FeMnV2 (space group Fm-3m) by r2SCAN meta-GGA → density of states at the Fermi level 0.40 per eV per atom
In3Au8La3 (space group Immm) by r2SCAN meta-GGA → E_form -0.68 eV per atom